compound	functional	result
gas-phase ligand exchange Ta(N(CH3)2)5 + AlH(CH3)2 → TaH(N(CH3)2)4 + Al(N(CH3)2)(CH3)2	ωB97X-D3(BJ)	new Ta–H bond length in the first product 1.78 Å; MBO of the newly formed Ta–H bond in product 1 0.99; partial atomic charge (Hirshfeld) on Ta in product 1 0.65 e; Al-N distance (new bond, second product) 1.78 Å; Al–N Mayer bond order in the second product (new bond) 1.14; q_Hirshfeld(Al) in product 2 0.57 e
homogeneous gas reaction in which TaHBr4 and SiH4 swap ligands to yield TaH2Br3 and SiH3Br	ωB97X-D3(BJ)	new Ta–H bond length in the first product 1.74 Å; MBO of the newly formed Ta–H bond in product 1 0.97; partial atomic charge (Hirshfeld) on Ta in product 1 0.48 e; Si-Br distance (new bond, second product) 2.21 Å; Si–Br Mayer bond order in the second product (new bond) 1.13; q_Hirshfeld(Si) in product 2 0.31 e